Simulation summary

WMoS3Se (Pm, No. 6), atomically thin sheet, N = 2 layers by MACE-MPA-0+D3(BJ) (machine-learned potential) → cleavage energy 0.51 J/m²
Sc2AgGa (P4/mmm, No. 123), neutral silver-on-gallium antisite defect, 32-atom simulation cell, with respect to the elemental phases by r²SCAN → defect formation energy 0.83 eV